We ran DFT-r2SCAN on a defect pair of a Si dopant on a Hf site and N in an interstitial position (Si(Hf)–N(i)) in m-hafnium(IV) oxide (charge -1, at a 4-fold site of O, C1 symmetry, local vibrational mode: the 2nd highest of 4) (remark: its lab check passed, but had no case like this) and found that its harmonic wavenumber is 912 cm-1, its harmonic wavenumber (³⁰Si in place of ²⁸Si at the defect's Si) is 904 cm-1 and its harmonic wavenumber (¹⁸O in place of ¹⁶O at an O 1.65 Å from the defect's Si) is 905 cm-1.
When a defect pair of a C dopant on an O site and a Si dopant on an Al site (C(O)–Si(Al)) in alpha-aluminum(III) oxide (space group R-3c) (charge -3, C1 symmetry, local vibrational mode: the highest of 2, shared by the defect's C and Si) is calculated with RPBE at r2SCAN's lattice (remark: its lab check passed, but had no case like this), the harmonic wavenumber is 1116 cm-1.
We ran DFT-PBEsol on the band of the Si-Cl stretch of Cl bonded to Si (mixed with the skeletal bend at Si bonded to two C, Cl and O; one mode per cell) at the reacting site after the step O-H* + SiMe3Cl → O-SiMe2Cl* + CH4 on a-SiO2 terminated by OH at an areal density of 4.1 nm⁻² (cell covering 1.5 square nanometres) (remark: such values missed their lab check in r2SCAN+rVV10; one small patch, and a learned potential made the glass; the product may have lower forms; less sure, as it couples to atoms that were held) and found that its harmonic wavenumber is 451 cm-1.
When the band of the twist of SiH2 bonded to C and Ge (mixed with the rock of CH3 bonded to Si; one mode per cell) at the reacting site after the step SiH3CH3(g) → SiH2CH3* + H* (at the two atoms of one dimer (bare Ge and bare Ge)) on Si(001)-2×1 with adsorbed H on all spectator sites (cell covering 2.4 square nanometres) is calculated with DFT-PBEsol (remark: the product may have lower forms), the harmonic wavenumber is 576 cm-1.
When the band of the bend of NH bonded to two Si (the lower in wavenumber of 2 such; one mode per cell) at the reacting site before the step N-H* + SiMe2(NMe2)2 → N-SiMe(NMe2)2* + CH4 on NH2/NH-terminated β-Si3N4(0001) (6.0 NH2 nm⁻², 6.0 NH nm⁻²) (cell covering 1.5 square nanometres) is calculated with r2SCAN+rVV10 (remark: such values missed their lab check in r2SCAN+rVV10; less sure, as it couples to atoms that were held), the harmonic wavenumber is 772 cm-1.